Within PBE, orthorhombic Al₃As₂P (space group Imm2) is found to have a minimum optical phonon frequency ω_min at the Γ point (imaginary modes negative) of 95.96 cm⁻¹. hcp copper (space group P6₃/mmc) (+0.8% biaxial strain in the (0001) plane) was studied in MEAM (force field), where its minimum optical phonon frequency ω_min at the Γ point (imaginary modes negative) equals 113.1 cm⁻¹. tetragonal CuTa (space group P4/nmm) was studied in PET-OMat-S (machine-learned potential), where its minimum optical phonon frequency ω_min at the Γ point (imaginary modes negative) equals 104.1 cm⁻¹. Within MACE-MPA-0 (machine-learned potential), tetragonal CoMoRuTi₃ (space group P4mm) is found to have a minimum optical phonon frequency ω_min at the Γ point (imaginary modes negative) of 82.93 cm⁻¹.